{"formula": "HfO2/SiO2/(110) Si heterostructure", "case": "O atom (bonded to 3 Hf at 2.03 to 2.29 Å; 2.4 Å from the defect's centre; 3.2 Å into the amorphous HfO2 from the SiO2/HfO2 interface nearest the channel's upper face) at an O vacancy (charge 0; 2.9 Å into the amorphous HfO2 from the SiO2/HfO2 interface nearest the channel's upper face) in a stack", "xc": "r2SCAN ΔSCF on HSE06 geometries", "remark": "atoms' shifts narrowly missed their lab check; one small model of the interface; not converged with the cell's size", "core-level O 1s binding-energy shift (relative to the same atom without the defect) [eV]": -0.10}
{"formula": "Si(100)-(2×1) with two H atoms per dimer, one at each end", "case": "O atom (in C5H7NiO2; bonded to C and Ni; one of 2 alike) of the adsorbed product of the step Si-H* + Ni(acac)2 → Si-Ni(acac)* + Hacac, adsorbed at a surface density of 0.85 × 10¹⁴ per cm²", "xc": "HSE06 ΔSCF on r2SCAN+rVV10 geometries", "remark": "not checked against measurements; the product may have lower forms", "core-level O 1s binding-energy shift (relative to O bonded to C and Ni in gaseous Ni(acac)2) [eV]": -1.30}